First-principles data

Formula & Symmetry & System & Method & Remark & Result & experiment \\
\hline
orthorhombic Rh2GeSb & Pmc2_1 & - & optB86b-vdW & - & V/N 17 Å3/atom & - \\
monoclinic ZnSbAs2 & Cm & - & HSE06 & - & near-Fermi-level density of states (DOS, window half-width ≈ 0.2 eV) 0.273 states/eV per atom & - \\
orthorhombic ordered Sn0.5Si0.125Ge0.375 & Pmm2 & - & r2SCAN+SOC & - & near-Fermi-level density of states (DOS, window half-width ≈ 0.2 eV) 0.072 states/eV per atom & - \\
orthorhombic GaB3Sb4 & Pmm2 & - & r2SCAN & - & V/N 20 Å3/atom & - \\
tetragonal Cu3AuPt2 & P4/mmm & - & r2SCAN & - & E_form -0.1 eV per atom & - \\
rhombohedral Mn3TaS8 & R-3m & - & rVV10 & - & V/N 19 Å3/atom & - \\
In2Ga2N3Sb & R3m & - & HSE06 & - & near-Fermi-level density of states (DOS, window half-width ≈ 0.2 eV) 0.110 states/eV per atom & - \\
α-TeO2 & P41212 & -1% biaxial strain in the (110) plane & HSE06+BSE & - & Eb (lowest direct exciton) 0.363 eV; n at 589 nm including e–h interaction 2.542 & unstrained TeO2 (P41212): refractive index = 2.37 (single crystal) \\
rhombohedral ordered HgSe0.75Te0.25 & R3m & +2.4% isotropic strain within the (11-20) plane & LDA & - & minimum optical phonon frequency ω_min at the Γ point (imaginary modes negative) 19.17 cm⁻¹ & - \\
MoZnInF6 & P312 & - & r2SCAN & without LO-TO splitting & maximum zone-center phonon frequency (no LO-TO splitting) 493 cm⁻¹ & - \\
hexagonal In2Ni4ScLa & P-6m2 & - & r2SCAN & - & E_form -0.4 eV per atom & - \\
rhombohedral IrMn3Hf2 & R-3m & - & HSE06 & not the ground state & C13 69.66 GPa; C33 287.2 GPa; C44 92.85 GPa; largest local spin magnetic moment μ_spin 3.763 μ_B; VRH Poisson's ratio 0.225; longitudinal acoustic velocity (polycrystalline average) 4.650 km s⁻¹ & - \\
tetragonal Rh2FeTi3 & P4/mmm & at the lattice parameters of Zr3FeRh2 & PET-OMat-S (machine-learned potential) & - & minimum optical phonon frequency ω_min at the Γ point (imaginary modes negative) 55.08 cm⁻¹ & - \\
rhombohedral Sc4HgAs4S & R3m & - & PBEsol & - & V/N 27 Å3/atom & - \\
orthorhombic ordered In0.2Ga0.8P & Imm2 & - & PBEsol & - & E_form -0.4 eV per atom & - \\
tetragonal CuTa5 & P4/mmm & - & HSE06 & - & near-Fermi-level density of states (DOS, window half-width ≈ 0.2 eV) 0.861 states/eV per atom & - \\
AgCuPS4 & I-4 & -1.5% biaxial strain in the (001) plane & HSE06 & - & near-Fermi-level density of states (DOS, window half-width ≈ 0.2 eV) 0.547 states/eV per atom; energy relative to the unstrained structure 1.217 meV per atom; ⟨σ∥⟩ (tension positive) -0.572 GPa & - \\
inverse Heusler Mn2RuSn & F-43m & - & PBEsol & doubtful: the cells may be in different spin or electronic states, so their differences needn't come from the stated change & near-Fermi-level density of states (DOS, window half-width ≈ 0.2 eV) 1.710 states/eV per atom & - \\
trigonal Cu2HgSrAs2 & P-3m1 & - & PET-OMat-S (machine-learned potential) & - & V/N 20 Å3/atom & - \\
trigonal GaIn2As2Sb & P-3m1 & - & PBEsol & - & minimum optical phonon frequency ω_min at the Γ point (imaginary modes negative) 58.87 cm⁻¹ & - \\
Cd2SnSiBi4 & I-42m & - & LDA & - & minimum optical phonon frequency ω_min at the Γ point (imaginary modes negative) 19.12 cm⁻¹ & - \\
hexagonal InTi5 & P-62m & +1% isotropic strain within the (0001) plane & HSE06 & without LO-TO splitting & maximum zone-center phonon frequency (no LO-TO splitting) 264 cm⁻¹ & - \\
gamma-GaSe & R3m & under +4.5% shear between [11-20] and [1-100] & SCAN+rVV10 & - & energy relative to the unstrained structure 6.081 meV per atom; stress in shear 1.681 GPa & - \\
rhombohedral NiPtZr2Ge2 & R3m & - & CAM-B3LYP & - & minimum optical phonon frequency ω_min at the Γ point (imaginary modes negative) 107.3 cm⁻¹ & - \\